Simulation summary

When cubic MgNiPdIn intermetallic in F$\bar{4}$3m is calculated with DFT (r2SCAN), the ⟨V$_{Bader}$⟩(Mg) is 5.5 Å³, the ⟨V$_{Bader}$⟩(Ni) is 17.0 Å³, the ⟨V$_{Bader}$⟩(Pd) is 21.8 Å³ and the ⟨V$_{Bader}$⟩(In) is 17.9 Å³.

When Na2Cu2US4 in C2/m is calculated with DFT (r2SCAN), the effective electron mass in the b direction is 4.3 mₑ and the conduction-band effective mass at 4° from the a axis is 20 mₑ.